Relaxed structures from a DFT study of the reaction O-H* + Cu(acac)2 → O-Cu(acac)* + Hacac (first ligand exchange) on hydroxylated monoclinic HfO2(-111), with 2.3 terminal OH and 2.3 bridging OH per nm²

They can include metastable forms and reference structures, such as a clean host or a free molecule. Learned potentials proposed many of the starting structures, and made any amorphous part.

A slab (C10CuH26Hf36O82, net moment 1 μB), relaxed in r2SCAN+rVV10 with the first 45 atoms held:
155
Lattice="11.8704 0 0 -4.9449 11.0328 0 0 0 30" pbc="T T F"
H 5.751 0.775 6.004
H 0.148 4.439 6
H 6.411 8.122 6.001
O 6.536 0.742 6.556
O 0.933 4.409 6.553
O 7.196 8.091 6.554
H 7.313 2.317 6.789
H 1.708 5.995 6.787
H -3.897 9.674 6.787
O 7.827 3.063 7.194
O 2.221 6.74 7.193
O -3.384 10.418 7.194
O 10.59 0.437 7.717
O 4.985 4.115 7.717
O -0.62 7.793 7.717
O 4.18 0.523 7.891
O -1.425 4.201 7.891
O 4.84 7.878 7.891
O 1.743 1.992 8.309
Hf 9.5 2.307 8.263
O 8.008 5.67 8.308
Hf 3.895 5.984 8.263
O 2.403 9.348 8.307
Hf -1.71 9.662 8.263
Hf 6.26 0.164 8.485
O 8.253 0.694 8.528
Hf 3.756 2.563 8.468
Hf 0.655 3.841 8.484
O 2.648 4.372 8.528
Hf -1.849 6.241 8.467
Hf 6.92 7.519 8.484
O -2.957 8.05 8.527
Hf 4.416 9.918 8.467
Hf 0.508 0.409 8.787
Hf 6.774 4.087 8.787
Hf 1.168 7.764 8.787
O 5.817 2.115 9.188
O 0.213 5.793 9.187
O 6.478 9.47 9.187
O -0.555 2.245 9.378
O 5.71 5.923 9.378
O 0.105 9.6 9.378
O 8.502 3.201 9.729
O 2.897 6.879 9.728
O -2.708 10.556 9.728
O 3.695 2.755 10.431
O -1.907 6.455 10.442
O 4.362 10.118 10.432
O 6.608 0.147 10.785
O 1.004 3.824 10.789
O 7.284 7.501 10.799
O 0.206 0.294 10.937
O 6.475 3.98 10.937
O 0.864 7.66 10.945
Hf 5.491 1.973 11.289
Hf -0.128 5.666 11.313
Hf 6.161 9.328 11.298
Hf -0.27 2.273 11.532
Hf 6.001 5.959 11.54
O 4.224 0.413 11.636
O -1.385 4.086 11.611
O 4.888 7.77 11.615
Hf 0.391 9.636 11.585
O 9.621 1.681 11.661
Hf 8.51 3.492 11.749
O 4.017 5.363 11.659
Hf 2.904 7.176 11.742
O -1.578 9.028 11.691
Hf -2.692 10.833 11.755
Hf 8.36 0.121 11.973
Hf 2.753 3.807 11.964
Hf -2.829 7.463 12.023
O 2.434 9.157 12.344
O 1.775 1.776 12.353
O 8.04 5.471 12.371
O 7.226 1.944 12.502
O 1.627 5.639 12.497
O -3.962 9.304 12.514
O 4.562 3.023 12.829
O 5.211 10.372 12.833
O -1.064 6.645 12.89
O -0.286 2.528 13.561
O 5.973 6.193 13.57
O 0.373 9.897 13.618
O 8.797 3.481 13.901
O 3.209 7.196 13.903
O 2.415 3.691 14.039
O -2.388 10.852 13.977
O -3.152 7.345 14.142
O 3.097 11.022 14.077
Hf 1.462 1.677 14.478
Hf 7.721 5.345 14.502
Hf 2.123 9.028 14.479
O 6.255 8.741 14.672
O 5.6 1.424 14.787
Hf 7.599 1.919 14.805
Hf 4.495 3.266 14.775
O -0.007 5.041 14.794
Hf 1.983 5.608 14.784
Hf -3.638 9.28 14.846
Hf 5.154 10.557 14.793
Hf -1.117 6.821 14.919
O 0.234 0.094 14.992
Hf -1.272 3.433 15.026
O 6.517 3.774 15.017
Hf 5.005 7.157 15.021
O 0.912 7.435 14.97
Hf -0.608 10.931 15.125
O 9.671 1.558 15.429
O 4.054 5.259 15.41
O 3.245 1.766 15.487
O 9.488 5.249 15.543
O -1.509 8.903 15.53
O 3.938 9.012 15.56
O 0.44 2.688 16.084
O 6.675 6.398 16.092
O 1.159 10.022 16.068
H 0.984 3.439 16.442
H 7.176 7.161 16.491
H 1.647 10.724 16.557
O 1.743 4.978 16.727
O 7.851 8.725 16.731
O 7.347 1.358 16.758
H 8.175 1.31 17.244
H 2.574 4.951 17.21
O -0.787 6.928 17.231
Cu -0.681 8.866 17.313
O -1.014 10.866 17.285
H -3.409 8.791 17.483
H 3.709 2.575 17.723
H -0.527 4.203 17.686
H 5.366 1.927 17.79
H -2.17 4.85 17.914
C 4.395 1.946 18.297
C -1.156 4.839 18.314
C -0.597 6.224 18.299
C 3.827 0.564 18.359
O 0.534 8.925 18.775
O -2.328 8.95 18.857
H 4.507 2.372 19.292
H -1.147 4.423 19.319
C 0.086 6.683 19.418
C 3.228 0.111 19.517
C 0.672 7.952 19.57
C -2.294 9.86 19.716
H 0.22 5.978 20.225
H 3.211 0.798 20.352
H 2.502 8.586 20.439
C 1.527 8.229 20.774
H -3.952 9.296 20.92
C -2.9 9.552 21.062
H 1.073 9.039 21.349
H 1.654 7.355 21.408
H -2.412 8.664 21.47
H -2.819 10.374 21.77

A slab (C10CuH26Hf36O82, net moment 1 μB), relaxed in r2SCAN+rVV10 with the first 45 atoms held:
155
Lattice="11.8704 0 0 -4.9449 11.0328 0 0 0 30" pbc="T T F"
H 5.751 0.775 6.004
H 0.148 4.439 6
H 6.411 8.122 6.001
O 6.536 0.742 6.556
O 0.933 4.409 6.553
O 7.196 8.091 6.554
H 7.313 2.317 6.789
H 1.708 5.995 6.787
H -3.897 9.674 6.787
O 7.827 3.063 7.194
O 2.221 6.74 7.193
O -3.384 10.418 7.194
O 10.59 0.437 7.717
O 4.985 4.115 7.717
O -0.62 7.793 7.717
O 4.18 0.523 7.891
O -1.425 4.201 7.891
O 4.84 7.878 7.891
O 1.743 1.992 8.309
Hf 9.5 2.307 8.263
O 8.008 5.67 8.308
Hf 3.895 5.984 8.263
O 2.403 9.348 8.307
Hf -1.71 9.662 8.263
Hf 6.26 0.164 8.485
O 8.253 0.694 8.528
Hf 3.756 2.563 8.468
Hf 0.655 3.841 8.484
O 2.648 4.372 8.528
Hf -1.849 6.241 8.467
Hf 6.92 7.519 8.484
O -2.957 8.05 8.527
Hf 4.416 9.918 8.467
Hf 0.508 0.409 8.787
Hf 6.774 4.087 8.787
Hf 1.168 7.764 8.787
O 5.817 2.115 9.188
O 0.213 5.793 9.187
O 6.478 9.47 9.187
O -0.555 2.245 9.378
O 5.71 5.923 9.378
O 0.105 9.6 9.378
O 8.502 3.201 9.729
O 2.897 6.879 9.728
O -2.708 10.556 9.728
O 3.72 2.793 10.428
O -1.902 6.472 10.421
O 4.371 10.143 10.45
O 6.645 0.156 10.825
O 1.014 3.829 10.775
O 7.277 7.552 10.799
O 0.866 7.666 10.947
O 0.197 0.296 10.954
O 6.46 3.975 10.952
Hf 5.506 1.975 11.288
Hf -0.106 5.652 11.268
Hf 6.15 9.348 11.306
O 4.219 0.414 11.498
O -1.392 4.091 11.521
O 4.867 7.764 11.542
Hf -0.29 2.294 11.575
Hf 5.99 5.989 11.571
Hf 0.384 9.657 11.587
O 9.618 1.663 11.717
Hf 8.514 3.514 11.728
O -1.582 9.053 11.711
Hf -2.691 10.886 11.736
O 4.047 5.34 11.752
Hf 2.91 7.162 11.767
Hf 8.379 0.091 12.042
Hf 2.75 3.786 11.965
Hf -2.845 7.491 11.972
O 1.747 1.827 12.322
O 8.015 5.508 12.287
O 2.42 9.129 12.377
O 1.617 5.623 12.492
O 7.243 1.959 12.561
O -3.961 9.339 12.585
O -1.075 6.629 12.808
O 4.504 2.851 12.864
O 5.198 10.222 12.919
O -0.283 2.627 13.593
O 6.039 6.449 13.616
O 0.416 10.075 13.612
O 8.895 3.605 13.808
O -2.299 10.982 13.833
O 3.223 7.14 13.935
O 2.441 3.696 14.052
O -3.185 7.362 14.067
O 3.036 11.031 14.139
Hf 7.78 5.404 14.419
Hf 1.453 1.747 14.458
Hf 2.12 9.038 14.474
O 6.484 3.825 14.61
Hf 7.65 2.037 14.704
Hf -3.424 9.385 14.734
O 0.283 0.108 14.81
Hf 4.52 3.25 14.796
O -0.013 5.037 14.816
Hf 1.968 5.591 14.784
Hf -1.089 6.856 14.75
Hf 5.199 10.582 14.901
O 0.918 7.432 14.964
O -1.439 8.849 15.125
O 9.695 1.483 15.184
Hf -1.371 3.475 15.154
Hf 4.997 7.1 15.215
Hf -0.671 10.886 15.188
O 5.738 1.481 15.267
O 4.083 5.224 15.441
O 6.534 8.755 15.407
O 3.947 8.975 15.394
O 3.27 1.768 15.524
O -2.349 5.403 15.55
O 0.39 2.663 16.13
O 6.721 6.075 16.116
O 1.022 9.914 16.182
O 8.484 3.092 16.415
H 0.912 3.414 16.51
O -2.487 10.479 16.464
O 1.756 4.986 16.742
H 7.293 6.588 16.705
H 1.551 10.502 16.73
H 2.048 0.238 16.83
H 8.018 3.851 16.784
H 2.618 4.859 17.148
O 5.411 10.451 17.199
O -3.498 7.954 17.326
H -0.742 8.014 17.291
Cu 6.758 9.023 17.33
O 4.828 7.584 17.449
H -1.463 6.383 17.47
H 8.961 1.541 17.819
C -1.299 7.346 17.962
H 2.241 6.78 18.123
C 4.477 10.508 18.097
C 3.942 8.047 18.236
C -2.616 7.99 18.262
C 9.15 0.836 18.635
C 3.776 9.408 18.573
C 3.005 7.06 18.859
H -0.701 7.193 18.858
H 10.062 1.184 19.129
H 3.548 6.148 19.11
O 6.894 9.466 19.171
H 8.324 0.848 19.344
H 3.025 9.617 19.324
C -2.804 8.582 19.508
H 2.507 7.458 19.741
C -3.957 9.269 19.901
H -1.993 8.514 20.219
H -4.036 10.947 21.196
C -4.04 9.858 21.279
H 6.881 9.575 21.735
H -3.215 9.546 21.915

A slab (C10CuH26Hf36O82, net moment 1 μB), relaxed in r2SCAN+rVV10 with the first 45 atoms held:
155
Lattice="11.8704 0 0 -4.9449 11.0328 0 0 0 30" pbc="T T F"
H 5.751 0.775 6.004
H 0.148 4.439 6
H 6.411 8.122 6.001
O 6.536 0.742 6.556
O 0.933 4.409 6.553
O 7.196 8.091 6.554
H 7.313 2.317 6.789
H 1.708 5.995 6.787
H -3.897 9.674 6.787
O 7.827 3.063 7.194
O 2.221 6.74 7.193
O -3.384 10.418 7.194
O 10.59 0.437 7.717
O 4.985 4.115 7.717
O -0.62 7.793 7.717
O 4.18 0.523 7.891
O -1.425 4.201 7.891
O 4.84 7.878 7.891
O 1.743 1.992 8.309
Hf 9.5 2.307 8.263
O 8.008 5.67 8.308
Hf 3.895 5.984 8.263
O 2.403 9.348 8.307
Hf -1.71 9.662 8.263
Hf 6.26 0.164 8.485
O 8.253 0.694 8.528
Hf 3.756 2.563 8.468
Hf 0.655 3.841 8.484
O 2.648 4.372 8.528
Hf -1.849 6.241 8.467
Hf 6.92 7.519 8.484
O -2.957 8.05 8.527
Hf 4.416 9.918 8.467
Hf 0.508 0.409 8.787
Hf 6.774 4.087 8.787
Hf 1.168 7.764 8.787
O 5.817 2.115 9.188
O 0.213 5.793 9.187
O 6.478 9.47 9.187
O -0.555 2.245 9.378
O 5.71 5.923 9.378
O 0.105 9.6 9.378
O 8.502 3.201 9.729
O 2.897 6.879 9.728
O -2.708 10.556 9.728
O 3.706 2.782 10.421
O -1.912 6.453 10.431
O 4.377 10.138 10.45
O 6.635 0.138 10.806
O 1.003 3.836 10.765
O 7.28 7.537 10.818
O 0.202 0.288 10.949
O 6.466 3.983 10.943
O 0.865 7.663 10.946
Hf 5.502 1.973 11.286
Hf -0.113 5.653 11.275
Hf 6.146 9.349 11.324
O 4.222 0.414 11.54
Hf -0.274 2.281 11.53
O -1.391 4.087 11.585
Hf 5.992 5.981 11.578
O 4.876 7.77 11.571
Hf 0.385 9.645 11.585
O 9.632 1.662 11.707
Hf 8.504 3.487 11.746
O 4.036 5.366 11.715
O -1.597 9.039 11.69
Hf -2.685 10.873 11.731
Hf 2.91 7.178 11.763
Hf 2.755 3.806 11.95
Hf 8.376 0.096 12.022
Hf -2.847 7.472 11.997
O 1.764 1.824 12.304
O 8.013 5.472 12.337
O 2.433 9.143 12.375
O 7.231 1.944 12.506
O 1.622 5.633 12.488
O -3.96 9.322 12.6
O 4.527 2.972 12.819
O -1.07 6.644 12.826
O 5.221 10.258 12.939
O -0.268 2.575 13.55
O 6.014 6.381 13.635
O 0.388 9.956 13.602
O -2.314 10.975 13.831
O 8.809 3.517 13.892
O 3.21 7.167 13.938
O 2.431 3.689 14.036
O 8.031 0.013 14.112
O -3.198 7.32 14.103
Hf 1.49 1.724 14.451
Hf 7.745 5.355 14.47
Hf 2.099 9.045 14.49
O 0.007 5.044 14.742
Hf -3.449 9.372 14.734
O 0.262 0.127 14.806
O 5.555 1.393 14.798
Hf 7.545 1.934 14.778
Hf 4.488 3.229 14.773
Hf 1.991 5.608 14.772
Hf -1.107 6.833 14.775
O 6.485 3.772 14.865
Hf 5.173 10.65 14.937
Hf -1.266 3.461 15.014
O 0.912 7.43 15.023
O -1.464 8.818 15.127
Hf 4.988 7.121 15.223
Hf -0.687 10.855 15.168
O 9.642 1.606 15.425
O 4.054 5.25 15.434
O 6.522 8.776 15.405
O 3.958 9.016 15.385
O 3.24 1.784 15.573
O -2.35 5.287 15.568
O 0.409 2.681 16.092
O 6.695 6.13 16.122
O 1.064 10.044 16.146
H 0.933 3.438 16.469
O -2.524 10.463 16.451
H 1.574 10.796 16.531
O 7.266 1.43 16.742
O 1.717 4.97 16.718
H 2.02 0.227 16.818
H 7.269 6.579 16.756
H 2.564 4.85 17.157
O 5.508 10.469 17.207
H 8.078 1.452 17.251
O -3.459 7.911 17.32
H -0.685 7.956 17.278
Cu 6.812 9.004 17.324
H -1.44 6.33 17.432
O 4.8 7.651 17.447
H 2.169 6.971 17.929
C -1.258 7.285 17.933
H 9.815 1.64 18.173
C -2.564 7.948 18.243
C 3.912 8.154 18.206
C 4.648 10.554 18.175
C 3.853 9.507 18.609
C 2.866 7.225 18.737
H -0.663 7.106 18.826
C 9.571 0.842 18.876
H 3.331 6.289 19.05
O 6.973 9.443 19.165
H 8.633 1.035 19.394
H 3.124 9.747 19.371
C -2.726 8.558 19.485
H 10.381 0.817 19.612
H 2.3 7.659 19.558
C -3.869 9.254 19.885
H -1.904 8.494 20.183
H -3.896 10.953 21.153
C -3.93 9.866 21.254
H 6.987 9.614 21.72
H -3.109 9.544 21.89

A slab (C10CuH26Hf36O82, net moment 1 μB), relaxed in r2SCAN+rVV10 with the first 45 atoms held:
155
Lattice="11.8704 0 0 -4.9449 11.0328 0 0 0 30" pbc="T T F"
H 5.751 0.775 6.004
H 0.148 4.439 6
H 6.411 8.122 6.001
O 6.536 0.742 6.556
O 0.933 4.409 6.553
O 7.196 8.091 6.554
H 7.313 2.317 6.789
H 1.708 5.995 6.787
H -3.897 9.674 6.787
O 7.827 3.063 7.194
O 2.221 6.74 7.193
O -3.384 10.418 7.194
O 10.59 0.437 7.717
O 4.985 4.115 7.717
O -0.62 7.793 7.717
O 4.18 0.523 7.891
O -1.425 4.201 7.891
O 4.84 7.878 7.891
O 1.743 1.992 8.309
Hf 9.5 2.307 8.263
O 8.008 5.67 8.308
Hf 3.895 5.984 8.263
O 2.403 9.348 8.307
Hf -1.71 9.662 8.263
Hf 6.26 0.164 8.485
O 8.253 0.694 8.528
Hf 3.756 2.563 8.468
Hf 0.655 3.841 8.484
O 2.648 4.372 8.528
Hf -1.849 6.241 8.467
Hf 6.92 7.519 8.484
O -2.957 8.05 8.527
Hf 4.416 9.918 8.467
Hf 0.508 0.409 8.787
Hf 6.774 4.087 8.787
Hf 1.168 7.764 8.787
O 5.817 2.116 9.188
O 0.213 5.793 9.187
O 6.478 9.47 9.187
O -0.556 2.245 9.378
O 5.71 5.923 9.378
O 0.104 9.6 9.378
O 8.502 3.201 9.728
O 2.897 6.879 9.728
O -2.708 10.556 9.728
O 3.697 2.777 10.443
O -1.903 6.441 10.432
O 4.355 10.109 10.431
O 6.608 0.146 10.788
O 1.019 3.823 10.8
O 7.268 7.502 10.785
O 0.21 0.303 10.937
O 6.469 3.982 10.946
O 0.867 7.649 10.937
Hf 5.477 1.988 11.313
Hf -0.104 5.651 11.297
Hf 6.152 9.327 11.288
Hf -0.265 2.281 11.539
Hf 0.39 9.628 11.532
O 4.22 0.408 11.612
O -1.378 4.093 11.615
Hf 5.996 5.959 11.584
O 4.884 7.768 11.637
O 9.622 1.685 11.659
Hf 8.509 3.498 11.742
O 4.027 5.351 11.69
O -1.589 9.036 11.661
Hf -2.701 10.847 11.749
Hf 2.913 7.156 11.755
Hf 8.359 0.129 11.964
Hf 2.776 3.786 12.023
Hf -2.85 7.476 11.973
O 8.04 5.479 12.345
O 1.774 1.794 12.372
O 2.435 9.131 12.353
O 7.232 1.961 12.498
O 1.643 5.626 12.515
O -3.985 9.299 12.502
O -1.054 6.694 12.833
O 5.222 10.378 12.828
O 4.541 2.968 12.89
O -0.293 2.516 13.57
O 5.978 6.218 13.618
O 0.374 9.882 13.561
O 8.814 3.518 13.903
O -2.414 10.836 13.901
O 8.02 0.012 14.039
O 3.217 7.173 13.977
O 2.453 3.668 14.142
O -3.168 7.344 14.078
Hf 1.455 1.668 14.502
Hf 7.728 5.35 14.478
Hf 2.122 9.032 14.478
O -0.011 5.063 14.673
O 5.598 1.363 14.793
Hf 7.588 1.93 14.784
Hf 1.968 5.602 14.846
Hf -1.112 6.879 14.793
O 6.26 8.779 14.786
Hf -3.611 9.274 14.805
Hf 5.155 10.621 14.775
Hf 4.488 3.143 14.919
O 0.251 0.097 15.017
Hf -1.261 3.48 15.021
O 6.517 3.757 14.97
O 0.895 7.448 14.992
Hf -0.612 10.788 15.026
Hf 4.997 7.254 15.125
O 9.659 1.581 15.41
O -1.539 8.914 15.429
O 3.222 1.571 15.543
O 4.096 5.226 15.532
O 3.905 9.121 15.488
O -2.328 5.334 15.56
O 0.41 2.72 16.092
O 6.763 6.343 16.068
O 1.1 10.044 16.084
H 1.644 10.795 16.442
H 0.911 3.484 16.49
H 7.251 7.045 16.557
O 7.348 1.3 16.728
O 1.586 5.046 16.731
O -3.864 8.715 16.759
H 8.179 1.272 17.21
O 4.816 3.251 17.229
H -3.035 8.668 17.243
Cu 4.925 5.187 17.314
O 4.593 7.186 17.285
H 2.196 5.11 17.483
H 5.065 0.524 17.677
H 4.369 9.926 17.716
H 6.026 9.281 17.797
H 3.428 1.178 17.919
C 4.444 1.162 18.311
C 5.009 2.545 18.295
C 5.052 9.299 18.298
C 4.484 7.918 18.359
O 6.146 5.242 18.772
O 3.281 5.268 18.857
H 4.46 0.744 19.315
H 5.156 9.728 19.293
C 5.702 2.999 19.41
C 3.881 7.465 19.515
C 6.296 4.265 19.558
C 3.306 6.181 19.714
H 5.84 2.291 20.214
H 3.857 8.154 20.348
H 8.206 4.695 20.373
C 7.191 4.524 20.737
H 1.729 5.417 20.923
C 2.711 5.87 21.064
H 6.872 5.44 21.236
H 7.2 3.696 21.443
H 3.339 5.12 21.553
H 2.631 6.743 21.709

A slab (C5CuH18Hf36O80, net moment 1 μB), relaxed in r2SCAN+rVV10 with the first 45 atoms held:
140
Lattice="11.8704 0 0 -4.9449 11.0328 0 0 0 30" pbc="T T F"
H 5.751 0.775 6.004
H 0.148 4.439 6
H 6.411 8.122 6.001
O 6.536 0.742 6.556
O 0.933 4.409 6.553
O 7.196 8.091 6.554
H 7.313 2.317 6.789
H 1.708 5.995 6.787
H -3.897 9.674 6.787
O 7.827 3.063 7.194
O 2.221 6.74 7.193
O -3.384 10.418 7.194
O 10.59 0.437 7.717
O 4.985 4.115 7.717
O -0.62 7.793 7.717
O 4.18 0.523 7.891
O -1.425 4.201 7.891
O 4.84 7.878 7.891
O 1.743 1.992 8.309
Hf 9.5 2.307 8.263
O 8.008 5.67 8.308
Hf 3.895 5.984 8.263
O 2.403 9.348 8.307
Hf -1.71 9.662 8.263
Hf 6.26 0.164 8.485
O 8.253 0.694 8.528
Hf 3.756 2.563 8.468
Hf 0.655 3.841 8.484
O 2.648 4.372 8.528
Hf -1.849 6.241 8.467
Hf 6.92 7.519 8.484
O -2.957 8.05 8.527
Hf 4.416 9.918 8.467
Hf 0.508 0.409 8.787
Hf 6.774 4.087 8.787
Hf 1.168 7.764 8.787
O 5.817 2.115 9.188
O 0.213 5.793 9.187
O 6.478 9.47 9.187
O -0.555 2.245 9.378
O 5.71 5.923 9.378
O 0.105 9.6 9.378
O 8.502 3.201 9.729
O 2.897 6.879 9.728
O -2.708 10.556 9.728
O 3.697 2.763 10.432
O -1.905 6.442 10.434
O 4.362 10.123 10.434
O 6.612 0.145 10.788
O 1.008 3.827 10.786
O 7.275 7.513 10.792
O 0.204 0.294 10.939
O 6.469 3.982 10.943
O 0.865 7.653 10.938
Hf 5.494 1.978 11.292
Hf -0.111 5.654 11.293
Hf 6.15 9.33 11.293
Hf -0.271 2.276 11.545
Hf 0.388 9.628 11.542
O 4.223 0.411 11.614
O -1.379 4.092 11.618
Hf 5.997 5.961 11.578
O 4.882 7.769 11.6
O 9.626 1.681 11.682
O 4.021 5.357 11.688
O -1.593 9.036 11.676
Hf -2.699 10.851 11.748
Hf 8.507 3.509 11.759
Hf 2.916 7.171 11.755
Hf 8.362 0.122 11.98
Hf 2.756 3.792 11.979
Hf -2.851 7.463 11.985
O 1.767 1.789 12.35
O 8.03 5.484 12.356
O 2.43 9.145 12.352
O 7.235 1.957 12.495
O 1.635 5.631 12.508
O -3.985 9.305 12.535
O 4.545 2.998 12.837
O -1.047 6.684 12.843
O 5.214 10.34 12.855
O -0.283 2.528 13.575
O 5.975 6.258 13.604
O 0.373 9.876 13.573
O 8.804 3.521 13.922
O 3.209 7.205 13.948
O -2.404 10.876 13.916
O 2.413 3.644 14.068
O -3.161 7.35 14.083
O 3.079 11.028 14.062
Hf 1.467 1.685 14.509
Hf 7.699 5.392 14.55
Hf 2.132 9.034 14.492
O 5.596 1.379 14.729
O -0.004 5.066 14.732
Hf 7.59 1.932 14.787
Hf 4.493 3.201 14.798
Hf 1.992 5.597 14.777
Hf -1.104 6.879 14.804
Hf -3.61 9.287 14.768
Hf 5.151 10.582 14.811
O 6.27 8.771 14.898
O 0.253 0.097 15.004
Hf -1.267 3.472 15.029
O 6.499 3.752 14.985
O 0.908 7.444 15.03
Hf -0.596 10.823 15.03
Hf 4.995 7.134 15.174
O 9.659 1.569 15.418
O 4.04 5.201 15.385
O -1.544 8.93 15.418
O 3.262 1.658 15.575
O -2.326 5.343 15.575
O 3.896 9.078 15.551
O 0.412 2.711 16.096
O 6.73 6.343 16.055
O 1.082 10.077 16.103
H 0.931 3.47 16.48
H 1.597 10.847 16.47
O 7.301 1.333 16.724
O 1.722 4.969 16.72
O -3.723 8.761 16.812
H 8.112 1.285 17.238
H 2.561 4.824 17.168
H -2.848 8.724 17.211
O 4.855 7.33 17.502
Cu 6.839 7.521 17.494
H 2.385 8.686 17.584
H 2.304 6.933 17.712
C 2.642 7.836 18.224
C 4.114 7.824 18.441
H 2.103 7.946 19.163
O 6.975 8.15 19.254
C 4.629 8.33 19.633
C 5.982 8.45 19.987
H 3.906 8.665 20.362
H 6.903 9.919 21.207
C 6.34 8.993 21.339
H 7.001 8.288 21.845
H 5.466 9.185 21.957

A slab (C5CuH18Hf36O80, net moment 1 μB), relaxed in r2SCAN+rVV10 with the first 45 atoms held:
140
Lattice="11.8704 0 0 -4.9449 11.0328 0 0 0 30" pbc="T T F"
H 5.751 0.775 6.004
H 0.148 4.439 6
H 6.411 8.122 6.001
O 6.536 0.742 6.556
O 0.933 4.409 6.553
O 7.196 8.091 6.554
H 7.313 2.317 6.789
H 1.708 5.995 6.787
H -3.897 9.674 6.787
O 7.827 3.063 7.194
O 2.221 6.74 7.193
O -3.384 10.418 7.194
O 10.59 0.437 7.717
O 4.985 4.115 7.717
O -0.62 7.793 7.717
O 4.18 0.523 7.891
O -1.425 4.201 7.891
O 4.84 7.878 7.891
O 1.743 1.992 8.309
Hf 9.5 2.307 8.263
O 8.008 5.67 8.308
Hf 3.895 5.984 8.263
O 2.403 9.348 8.307
Hf -1.71 9.662 8.263
Hf 6.26 0.164 8.485
O 8.253 0.694 8.528
Hf 3.756 2.563 8.468
Hf 0.655 3.841 8.484
O 2.648 4.372 8.528
Hf -1.849 6.241 8.467
Hf 6.92 7.519 8.484
O -2.957 8.05 8.527
Hf 4.416 9.918 8.467
Hf 0.508 0.409 8.787
Hf 6.774 4.087 8.787
Hf 1.168 7.764 8.787
O 5.817 2.115 9.188
O 0.213 5.793 9.187
O 6.478 9.47 9.187
O -0.555 2.245 9.378
O 5.71 5.923 9.378
O 0.105 9.6 9.378
O 8.502 3.201 9.729
O 2.897 6.879 9.728
O -2.708 10.556 9.728
O 3.697 2.763 10.432
O -1.905 6.442 10.434
O 4.362 10.123 10.434
O 6.613 0.145 10.788
O 1.008 3.827 10.786
O 7.275 7.513 10.792
O 0.204 0.293 10.939
O 6.469 3.981 10.943
O 0.865 7.653 10.938
Hf 5.494 1.978 11.292
Hf -0.111 5.654 11.293
Hf 6.15 9.331 11.293
Hf -0.271 2.276 11.545
Hf 0.389 9.628 11.542
O 4.223 0.411 11.614
O -1.379 4.092 11.618
Hf 5.997 5.961 11.578
O 4.882 7.769 11.601
O 9.626 1.681 11.682
O 4.021 5.357 11.688
O -1.593 9.035 11.676
Hf -2.698 10.851 11.748
Hf 8.507 3.509 11.759
Hf 2.916 7.171 11.755
Hf 8.362 0.122 11.98
Hf 2.756 3.791 11.979
Hf -2.851 7.463 11.985
O 1.767 1.789 12.35
O 8.03 5.484 12.356
O 2.431 9.145 12.351
O 7.235 1.957 12.496
O 1.634 5.631 12.508
O -3.984 9.305 12.535
O 4.545 2.998 12.837
O -1.047 6.683 12.843
O 5.215 10.34 12.855
O -0.283 2.529 13.575
O 5.975 6.258 13.603
O 0.374 9.876 13.573
O 8.804 3.521 13.922
O 3.208 7.206 13.947
O -2.404 10.877 13.915
O 2.413 3.644 14.069
O -3.161 7.35 14.084
O 3.08 11.028 14.062
Hf 1.467 1.686 14.509
Hf 2.133 9.034 14.492
Hf 7.699 5.392 14.55
O 5.597 1.379 14.73
O -0.004 5.067 14.733
Hf 7.59 1.931 14.787
Hf 4.493 3.201 14.798
Hf 1.991 5.597 14.777
Hf -1.104 6.879 14.805
Hf -3.61 9.287 14.768
Hf 5.152 10.582 14.811
O 6.27 8.771 14.897
O 0.254 0.097 15.004
Hf -1.267 3.472 15.029
O 6.499 3.752 14.985
O 0.908 7.444 15.029
Hf -0.596 10.823 15.03
Hf 4.995 7.133 15.172
O 9.661 1.569 15.418
O 4.04 5.202 15.385
O -1.544 8.93 15.417
O 3.262 1.658 15.575
O -2.326 5.343 15.575
O 3.896 9.077 15.551
O 0.413 2.712 16.096
O 6.728 6.343 16.055
O 1.081 10.076 16.103
H 0.932 3.471 16.479
H 1.598 10.846 16.47
O 7.304 1.329 16.724
O 1.723 4.97 16.72
O -3.724 8.76 16.814
H 8.115 1.277 17.237
H 2.564 4.825 17.164
H -2.849 8.723 17.213
O 4.855 7.33 17.505
Cu 6.837 7.522 17.495
H 2.385 8.689 17.577
H 2.303 6.937 17.713
C 2.642 7.842 18.221
C 4.114 7.829 18.441
H 2.101 7.955 19.159
O 6.975 8.151 19.255
C 4.629 8.342 19.63
C 5.982 8.452 19.988
H 3.906 8.685 20.355
H 6.947 9.883 21.223
C 6.339 8.984 21.345
H 6.958 8.25 21.864
H 5.464 9.214 21.947
